Crystal; System; Theory; Bader charge of the reacting Hf at the TS [e]; Bader charge of the reacting F at the TS [e]; Bader charge of the reacting Sn at the TS [e]; Bader charge of the reacting Cl at the TS [e]
(100) facet of HfF₄; ligand transfer F* + SnCl4 → Cl* + SnFCl3, which hands Cl to a top Hf atom (originally bonded to 6 F), periodic surface cell, 1.52 nm² in area; r2SCAN+rVV10; 2.87; -0.75; 2.20; -0.62